Relaxed structures from a DFT study of interstitial Mo at the Frank partial of vacancy type in Si (Fd-3m)

They can include metastable forms and reference structures, such as a clean host or a free molecule. Learned potentials proposed many of the starting structures, and made any amorphous part.

The defect in the dipole's cell (MoSi616, charge +1, net moment 1 μB), relaxed in r2SCAN:
617
Lattice="21.269 -20.057 -2.2998 19.0102 20.057 1.6686 0 0 15.3992" pbc="T T T"
Si 34.006 -6.038 -0.568
Si 34.023 -3.639 -0.59
Si 36.264 -2.786 -0.607
Si 31.826 -7.044 -0.54
Si 29.476 -3.31 -0.544
Si 22.981 -13.409 -0.358
Si 22.999 -11.063 -0.364
Si 29.702 -10.62 -0.446
Si 25.225 -10.216 -0.395
Si 25.234 -7.872 -0.4
Si 20.725 -7.305 -0.359
Si 27.416 -6.921 -0.447
Si 20.716 -4.997 -0.359
Si 27.44 -4.579 -0.415
Si 22.917 -4.233 -0.369
Si 18.624 -1.137 -0.373
Si 18.429 -17.278 -0.327
Si 20.702 -16.532 -0.338
Si 20.726 -14.185 -0.335
Si 16.18 -13.312 -0.295
Si 16.19 -10.951 -0.29
Si 18.471 -10.341 -0.326
Si 18.486 -8.022 -0.337
Si 14.014 -6.872 -0.292
Si 14.034 -4.539 -0.329
Si 16.341 -4.164 -0.345
Si 22.852 -1.946 -0.287
Si 11.754 -9.7 -0.19
Si 11.724 -7.314 -0.16
Si 24.998 -1.157 -0.197
Si 24.763 1.112 -0.173
Si 7.349 -6.048 -0.081
Si 26.992 1.536 -0.116
Si 7.385 -3.633 -0.04
Si 9.656 -2.884 -0.046
Si 2.813 -0.386 0.048
Si 0.566 0.387 0.028
Si 7.311 0.433 0.134
Si 9.548 -0.352 0.244
Si 30.754 0.552 1.056
Si 32.949 -0.387 1.25
Si 32.888 -2.84 1.335
Si 13.194 -1.366 1.271
Si 39.698 -0.383 1.315
Si 37.453 0.396 1.297
Si 30.652 -6.361 1.392
Si 30.732 -3.909 1.385
Mo 29.188 -1.623 1.424
Si 15.474 -1.135 1.427
Si 30.591 3.01 1.392
Si 32.884 3.684 1.38
Si 32.913 6.101 1.417
Si 26.358 -13.285 1.54
Si 26.372 -10.916 1.528
Si 28.558 -9.931 1.487
Si 28.557 -7.553 1.485
Si 24.094 -7.193 1.538
Si 24.078 -4.867 1.548
Si 26.279 -3.998 1.537
Si 15.438 1.129 1.525
Si 28.547 7.376 1.495
Si 28.515 9.761 1.524
Si 21.852 -17.295 1.584
Si 24.112 -16.504 1.574
Si 17.31 -14.118 1.623
Si 24.127 -14.145 1.565
Si 19.586 -13.429 1.595
Si 19.606 -11.092 1.594
Si 21.857 -10.339 1.567
Si 15.107 -10.081 1.644
Si 21.869 -8.008 1.562
Si 15.104 -7.738 1.628
Si 17.394 -7.236 1.593
Si 17.417 -4.938 1.58
Si 19.638 -4.227 1.573
Si 12.964 -3.65 1.594
Si 19.651 -1.921 1.556
Si 26.395 -1.668 1.64
Si 21.805 -1.157 1.611
Si 17.547 1.949 1.597
Si 23.949 4.188 1.648
Si 26.245 4.605 1.643
Si 26.256 6.936 1.614
Si 21.78 8.04 1.65
Si 21.791 10.359 1.649
Si 24.07 10.988 1.616
Si 24.084 13.348 1.627
Si 12.833 -10.623 1.719
Si 21.722 1.144 1.674
Si 17.358 4.227 1.675
Si 12.77 4.42 1.738
Si 19.557 5.005 1.662
Si 19.542 7.312 1.672
Si 14.982 7.808 1.715
Si 15.009 10.169 1.72
Si 17.238 11.042 1.688
Si 17.264 13.394 1.69
Si 19.521 14.184 1.667
Si 19.551 16.534 1.676
Si 21.825 17.289 1.665
Si 8.407 -6.987 1.828
Si 10.652 -6.36 1.79
Si 10.659 -3.943 1.837
Si 27.788 0.372 1.782
Si 23.87 1.914 1.761
Si 12.793 6.799 1.756
Si 10.542 10.597 1.778
Si 3.966 -3.551 1.915
Si 6.239 -2.803 1.903
Si 3.989 2.791 1.948
Si 10.692 3.138 1.934
Si 6.226 3.647 1.937
Si 6.232 6.037 1.911
Si 8.412 7.035 1.878
Si 6.192 -0.392 2.033
Si 3.953 0.4 1.985
Si 10.569 0.673 2.226
Si 12.614 -0.12 3.138
Si 36.266 -2.785 3.242
Si 36.323 -0.392 3.214
Si 29.928 -0.316 3.172
Si 34.099 0.431 3.179
Si 31.828 -7.05 3.312
Si 34.007 -6.039 3.27
Si 34.026 -3.638 3.257
Si 29.367 -3.337 3.263
Si 34.023 2.844 3.292
Si 36.296 3.575 3.274
Si 29.701 -10.619 3.412
Si 27.391 -6.963 3.436
Si 16.477 -1.897 3.37
Si 14.227 1.585 3.444
Si 29.626 4.037 3.377
Si 29.624 6.444 3.405
Si 31.871 7.049 3.361
Si 18.429 -17.28 3.525
Si 20.701 -16.535 3.513
Si 20.723 -14.189 3.517
Si 22.977 -13.415 3.495
Si 22.992 -11.072 3.49
Si 18.478 -10.334 3.526
Si 25.216 -10.232 3.462
Si 18.492 -8.016 3.516
Si 25.216 -7.895 3.465
Si 20.731 -7.299 3.494
Si 20.726 -4.99 3.496
Si 27.404 -4.643 3.46
Si 14.035 -4.539 3.521
Si 16.341 -4.164 3.504
Si 22.93 -4.228 3.486
Si 22.892 -1.936 3.499
Si 25.053 -1.16 3.52
Si 18.626 -1.138 3.467
Si 18.557 1.161 3.523
Si 25.167 7.792 3.543
Si 25.163 10.134 3.534
Si 27.437 10.685 3.467
Si 16.193 -13.302 3.559
Si 16.197 -10.942 3.563
Si 14.015 -6.872 3.559
Si 24.967 1.111 3.641
Si 20.7 1.933 3.581
Si 27.327 3.716 3.57
Si 13.972 3.869 3.637
Si 20.655 4.24 3.58
Si 16.16 4.821 3.61
Si 22.871 4.961 3.572
Si 16.152 7.148 3.63
Si 22.883 7.262 3.57
Si 18.378 7.995 3.602
Si 18.391 10.328 3.607
Si 20.645 11.099 3.58
Si 13.886 13.268 3.646
Si 20.67 13.437 3.586
Si 16.116 14.137 3.618
Si 22.947 14.144 3.56
Si 16.139 16.5 3.615
Si 18.4 17.297 3.604
Si 11.755 -9.699 3.662
Si 11.725 -7.313 3.691
Si 11.655 7.492 3.694
Si 11.686 9.885 3.694
Si 13.864 10.889 3.651
Si 7.349 -6.047 3.769
Si 7.385 -3.632 3.81
Si 9.656 -2.883 3.804
Si 27.279 1.394 3.82
Si 9.554 6.312 3.804
Si 2.814 -0.385 3.899
Si 0.566 0.387 3.879
Si 7.362 2.867 3.866
Si 9.545 3.882 3.853
Si 7.31 0.433 3.984
Si 9.547 -0.351 4.093
Si 13.195 -1.366 5.12
Si 33.034 -0.412 5.098
Si 30.68 -6.323 5.232
Si 30.669 -3.878 5.162
Si 32.867 -2.851 5.164
Si 39.7 -0.384 5.167
Si 37.456 0.395 5.152
Si 30.871 0.521 5.155
Si 32.918 3.705 5.243
Si 28.566 -9.918 5.349
Si 28.593 -7.537 5.344
Si 15.475 -1.136 5.273
Si 30.649 3.019 5.284
Si 32.93 6.114 5.272
Si 21.853 -17.294 5.436
Si 24.113 -16.501 5.426
Si 24.131 -14.141 5.418
Si 19.589 -13.426 5.448
Si 26.361 -13.279 5.395
Si 19.61 -11.088 5.447
Si 26.381 -10.908 5.383
Si 21.862 -10.33 5.42
Si 21.876 -7.998 5.419
Si 17.393 -7.235 5.443
Si 24.099 -7.167 5.398
Si 17.417 -4.937 5.43
Si 24.099 -4.838 5.412
Si 19.638 -4.226 5.422
Si 26.289 -3.917 5.394
Si 12.964 -3.649 5.444
Si 19.674 -1.92 5.383
Si 21.836 -1.16 5.42
Si 15.437 1.129 5.372
Si 17.546 1.948 5.44
Si 28.549 7.382 5.352
Si 28.515 9.765 5.377
Si 17.314 -14.118 5.476
Si 15.106 -10.083 5.495
Si 15.103 -7.739 5.479
Si 26.122 -1.608 5.525
Si 21.763 1.141 5.484
Si 23.925 1.89 5.547
Si 17.359 4.227 5.522
Si 23.956 4.172 5.486
Si 26.248 4.59 5.489
Si 19.558 5.005 5.508
Si 26.262 6.924 5.456
Si 19.541 7.312 5.521
Si 21.779 8.04 5.498
Si 21.791 10.359 5.498
Si 17.237 11.042 5.537
Si 24.069 10.99 5.465
Si 24.083 13.35 5.477
Si 17.264 13.394 5.538
Si 19.521 14.185 5.516
Si 19.55 16.535 5.526
Si 21.825 17.29 5.515
Si 12.832 -10.627 5.57
Si 10.652 -6.359 5.64
Si 12.77 4.42 5.588
Si 12.793 6.798 5.605
Si 14.982 7.808 5.564
Si 15.009 10.168 5.569
Si 10.542 10.594 5.624
Si 8.406 -6.985 5.679
Si 10.659 -3.942 5.687
Si 8.411 7.036 5.732
Si 3.965 -3.55 5.765
Si 6.238 -2.803 5.753
Si 27.733 0.104 5.83
Si 3.953 0.4 5.837
Si 3.988 2.791 5.8
Si 10.692 3.138 5.784
Si 6.225 3.647 5.79
Si 6.232 6.038 5.765
Si 6.192 -0.392 5.884
Si 10.57 0.672 6.075
Si 29.726 -0.666 6.854
Si 12.616 -0.121 6.988
Si 34.011 -6.045 7.119
Si 34.012 -3.647 7.094
Si 29.576 -3.151 7.114
Si 36.257 -2.79 7.087
Si 36.333 -0.397 7.074
Si 34.113 0.419 7.052
Si 36.304 3.575 7.13
Si 31.834 -7.053 7.153
Si 16.489 -1.896 7.211
Si 34.036 2.836 7.151
Si 29.618 4.023 7.233
Si 31.867 7.044 7.214
Si 22.989 -13.394 7.345
Si 23.015 -11.044 7.34
Si 29.707 -10.622 7.264
Si 25.244 -10.179 7.311
Si 25.273 -7.821 7.312
Si 20.722 -7.305 7.347
Si 27.464 -6.821 7.275
Si 20.716 -4.998 7.348
Si 27.498 -4.441 7.294
Si 22.916 -4.229 7.342
Si 18.642 -1.139 7.301
Si 14.227 1.585 7.292
Si 29.619 6.433 7.257
Si 27.436 10.686 7.318
Si 18.436 -17.277 7.379
Si 20.708 -16.527 7.365
Si 20.733 -14.178 7.368
Si 16.179 -13.316 7.408
Si 16.189 -10.954 7.413
Si 18.47 -10.342 7.376
Si 18.484 -8.023 7.367
Si 14.014 -6.871 7.408
Si 14.035 -4.538 7.37
Si 16.342 -4.163 7.353
Si 22.779 -1.945 7.382
Si 24.89 -1.13 7.437
Si 18.574 1.161 7.354
Si 20.722 1.928 7.398
Si 27.317 3.687 7.408
Si 20.655 4.235 7.424
Si 22.871 4.951 7.412
Si 22.885 7.253 7.412
Si 25.167 7.788 7.382
Si 25.163 10.131 7.379
Si 20.644 11.098 7.428
Si 20.669 13.437 7.435
Si 22.945 14.146 7.409
Si 11.753 -9.7 7.512
Si 11.724 -7.313 7.54
Si 24.856 1.138 7.529
Si 13.973 3.869 7.487
Si 16.162 4.82 7.458
Si 16.151 7.148 7.479
Si 11.656 7.491 7.543
Si 18.377 7.995 7.451
Si 11.687 9.883 7.543
Si 18.391 10.328 7.456
Si 13.865 10.889 7.499
Si 13.884 13.268 7.49
Si 16.115 14.136 7.466
Si 16.14 16.5 7.465
Si 18.4 17.297 7.455
Si 7.348 -6.046 7.619
Si 7.384 -3.631 7.66
Si 9.656 -2.883 7.653
Si 0.567 0.387 7.732
Si 27.132 1.388 7.684
Si 7.363 2.866 7.717
Si 9.547 3.881 7.703
Si 9.555 6.31 7.656
Si 2.814 -0.386 7.751
Si 7.311 0.433 7.835
Si 9.549 -0.351 7.944
Si 30.724 0.378 8.835
Si 32.957 -0.421 8.926
Si 30.721 -3.891 9.045
Si 32.895 -2.861 9.027
Si 13.209 -1.367 8.968
Si 39.702 -0.385 9.021
Si 37.461 0.395 9.008
Si 30.7 -6.324 9.085
Si 15.492 -1.135 9.121
Si 30.614 2.926 9.1
Si 32.883 3.669 9.087
Si 32.914 6.088 9.121
Si 26.363 -13.271 9.242
Si 26.387 -10.896 9.229
Si 28.567 -9.899 9.19
Si 28.602 -7.509 9.185
Si 24.111 -7.15 9.24
Si 26.302 -3.869 9.235
Si 15.446 1.13 9.213
Si 28.543 7.377 9.2
Si 28.514 9.761 9.226
Si 21.856 -17.292 9.286
Si 24.115 -16.498 9.276
Si 17.311 -14.122 9.324
Si 24.134 -14.136 9.266
Si 19.588 -13.425 9.296
Si 19.612 -11.086 9.295
Si 21.866 -10.323 9.268
Si 15.1 -10.088 9.344
Si 21.884 -7.991 9.265
Si 15.098 -7.744 9.328
Si 17.386 -7.24 9.293
Si 17.411 -4.942 9.28
Si 24.114 -4.822 9.254
Si 19.63 -4.229 9.275
Si 12.965 -3.648 9.293
Si 19.626 -1.923 9.252
Si 21.77 -1.155 9.305
Si 21.697 1.145 9.348
Si 17.556 1.946 9.276
Si 23.94 4.183 9.342
Si 26.237 4.592 9.319
Si 26.255 6.924 9.298
Si 21.78 8.034 9.342
Si 21.79 10.355 9.345
Si 24.067 10.992 9.309
Si 24.082 13.351 9.324
Si 12.827 -10.634 9.418
Si 26.086 -1.573 9.379
Si 23.837 1.909 9.427
Si 17.359 4.224 9.369
Si 12.772 4.42 9.438
Si 19.558 5.001 9.354
Si 19.542 7.309 9.367
Si 14.983 7.808 9.413
Si 15.008 10.169 9.418
Si 17.237 11.041 9.387
Si 17.261 13.394 9.388
Si 19.519 14.184 9.366
Si 19.549 16.534 9.377
Si 21.824 17.289 9.367
Si 8.406 -6.984 9.527
Si 10.652 -6.358 9.489
Si 10.659 -3.941 9.536
Si 12.793 6.8 9.456
Si 10.546 10.595 9.474
Si 3.966 -3.553 9.615
Si 6.238 -2.804 9.603
Si 10.695 3.136 9.633
Si 6.226 3.647 9.64
Si 6.234 6.038 9.616
Si 8.414 7.035 9.585
Si 6.192 -0.393 9.734
Si 27.687 0.148 9.686
Si 3.953 0.4 9.688
Si 3.989 2.791 9.651
Si 10.576 0.671 9.925
Si 29.687 -0.663 10.691
Si 12.626 -0.119 10.835
Si 36.26 -2.788 10.945
Si 36.306 -0.394 10.914
Si 34.07 0.411 10.876
Si 31.835 -7.044 11.015
Si 34.014 -6.043 10.977
Si 34.021 -3.647 10.96
Si 29.561 -3.132 10.954
Si 34.023 2.826 10.993
Si 36.294 3.571 10.976
Si 29.707 -10.619 11.104
Si 27.463 -6.815 11.117
Si 27.498 -4.436 11.134
Si 16.481 -1.898 11.075
Si 14.242 1.586 11.139
Si 29.61 3.994 11.055
Si 29.616 6.414 11.097
Si 31.86 7.035 11.059
Si 18.429 -17.277 11.225
Si 20.704 -16.528 11.213
Si 20.732 -14.178 11.216
Si 22.988 -13.394 11.193
Si 23.015 -11.043 11.187
Si 18.469 -10.342 11.224
Si 25.244 -10.177 11.157
Si 18.484 -8.024 11.214
Si 25.274 -7.818 11.155
Si 20.722 -7.305 11.191
Si 20.721 -4.998 11.195
Si 14.032 -4.54 11.22
Si 16.337 -4.165 11.203
Si 22.922 -4.227 11.186
Si 22.768 -1.945 11.241
Si 18.629 -1.139 11.18
Si 18.54 1.161 11.214
Si 27.3 3.724 11.246
Si 25.159 7.799 11.222
Si 25.159 10.138 11.224
Si 27.434 10.688 11.164
Si 16.175 -13.318 11.255
Si 16.187 -10.956 11.26
Si 14.012 -6.873 11.258
Si 24.877 -1.124 11.302
Si 20.678 1.932 11.263
Si 13.976 3.868 11.336
Si 20.646 4.239 11.278
Si 16.164 4.818 11.308
Si 22.861 4.959 11.268
Si 16.153 7.147 11.329
Si 22.878 7.259 11.266
Si 18.38 7.992 11.3
Si 18.391 10.326 11.306
Si 20.645 11.095 11.277
Si 13.884 13.268 11.344
Si 20.668 13.435 11.285
Si 16.114 14.135 11.318
Si 22.945 14.142 11.26
Si 16.131 16.498 11.314
Si 18.394 17.296 11.304
Si 11.752 -9.701 11.359
Si 11.722 -7.314 11.389
Si 24.8 1.144 11.38
Si 11.656 7.493 11.395
Si 11.687 9.887 11.395
Si 13.865 10.889 11.35
Si 7.349 -6.047 11.469
Si 7.385 -3.633 11.51
Si 9.657 -2.884 11.504
Si 27.061 1.444 11.507
Si 9.558 6.306 11.505
Si 2.814 -0.387 11.602
Si 0.567 0.388 11.584
Si 7.365 2.865 11.566
Si 9.549 3.878 11.552
Si 7.313 0.432 11.683
Si 9.551 -0.352 11.792
Si 30.721 0.365 12.674
Si 13.197 -1.364 12.82
Si 32.957 -0.415 12.782
Si 30.682 -6.308 12.943
Si 30.695 -3.85 12.904
Si 32.888 -2.848 12.888
Si 39.69 -0.384 12.867
Si 37.442 0.395 12.851
Si 30.604 2.918 12.936
Si 32.874 3.665 12.93
Si 28.567 -9.912 13.03
Si 28.597 -7.527 13.022
Si 15.477 -1.135 12.977
Si 32.91 6.085 12.967
Si 28.54 7.378 13.037
Si 21.854 -17.293 13.133
Si 24.113 -16.5 13.123
Si 24.132 -14.14 13.114
Si 19.587 -13.425 13.144
Si 26.362 -13.277 13.087
Si 19.61 -11.087 13.143
Si 26.384 -10.904 13.074
Si 21.864 -10.325 13.115
Si 21.881 -7.992 13.11
Si 17.388 -7.239 13.141
Si 24.107 -7.152 13.082
Si 17.411 -4.941 13.128
Si 24.118 -4.821 13.1
Si 19.629 -4.229 13.121
Si 26.313 -3.871 13.082
Si 12.964 -3.648 13.143
Si 19.651 -1.923 13.119
Si 15.443 1.13 13.075
Si 17.553 1.948 13.146
Si 26.245 6.953 13.14
Si 28.513 9.762 13.071
Si 17.309 -14.12 13.172
Si 15.101 -10.087 13.192
Si 15.099 -7.743 13.177
Si 26.114 -1.563 13.224
Si 21.806 -1.159 13.185
Si 21.671 1.142 13.2
Si 17.358 4.226 13.224
Si 23.931 4.183 13.196
Si 26.219 4.633 13.151
Si 19.557 5.004 13.211
Si 19.542 7.311 13.221
Si 21.779 8.039 13.197
Si 21.79 10.358 13.197
Si 17.238 11.041 13.237
Si 24.069 10.987 13.163
Si 24.083 13.347 13.176
Si 17.261 13.393 13.239
Si 19.519 14.183 13.216
Si 19.548 16.533 13.225
Si 21.823 17.288 13.215
Si 12.827 -10.63 13.266
Si 10.652 -6.36 13.339
Si 23.802 1.908 13.284
Si 12.773 4.418 13.287
Si 12.795 6.798 13.305
Si 14.984 7.808 13.264
Si 15.008 10.169 13.27
Si 10.546 10.601 13.33
Si 8.406 -6.987 13.377
Si 10.659 -3.942 13.387
Si 8.415 7.036 13.428
Si 3.966 -3.553 13.464
Si 6.239 -2.804 13.452
Si 27.637 0.244 13.472
Si 3.956 0.4 13.536
Si 3.99 2.792 13.499
Si 10.694 3.136 13.483
Si 6.227 3.648 13.487
Si 6.235 6.039 13.461
Si 6.194 -0.393 13.583
Si 10.571 0.672 13.775
Si 29.601 -0.52 14.542
Si 12.616 -0.12 14.688
Si 34.068 0.419 14.732
Si 36.303 -0.393 14.769
Si 34.018 2.833 14.838
Si 36.291 3.573 14.825
Si 16.476 -1.897 14.923
Si 29.598 4.018 14.88
Si 29.612 6.429 14.938
Si 31.86 7.039 14.904
Si 14.23 1.585 14.994
Si 27.436 10.684 15.015
Si 18.558 1.163 15.079
Si 20.702 1.933 15.138
Si 27.282 3.797 15.076
Si 20.651 4.239 15.133
Si 22.866 4.963 15.124
Si 22.882 7.263 15.12
Si 25.166 7.79 15.088
Si 25.162 10.132 15.082
Si 20.645 11.097 15.129
Si 20.669 13.436 15.135
Si 22.946 14.142 15.11
Si 13.973 3.869 15.187
Si 16.162 4.82 15.16
Si 16.152 7.148 15.18
Si 11.656 7.491 15.244
Si 18.378 7.994 15.152
Si 11.687 9.885 15.245
Si 18.391 10.327 15.157
Si 13.865 10.89 15.203
Si 13.883 13.269 15.2
Si 16.115 14.136 15.17
Si 16.139 16.5 15.165
Si 18.399 17.297 15.154
Si 7.364 2.866 15.415
Si 9.547 3.881 15.401
Si 9.556 6.31 15.352
